Computed values

| Formula | Space group | Method | Plasma energy [eV] | Root-mean-square Fermi velocity [×10⁵ m/s] | ρ·λ [×10⁻¹⁶ Ω m²] | Smallest intraband plasma frequency [eV] | Maximum plasma frequency [eV] | ρλ product along the best axis [×10⁻¹⁶ Ω m²] |
|---|---|---|---|---|---|---|---|---|
| Sn$_2$CoZr$_2$ | C2/m, monoclinic | r2SCAN | 1.93 | 2.87 | 41.0 | 1.61 | 2.22 | 32.0 |